Simulation summary

r2SCAN meta-GGA run on gold in Fm-3m, interstitial B diffusion, rate-limiting transition state for 3D diffusion, B adjacent to 4 Au finished: minimum B-Au distance = 2.05 Å, distance from B to the nearest ideal Au lattice site = 1.69 Å, boron hopping distance = 1.74 Å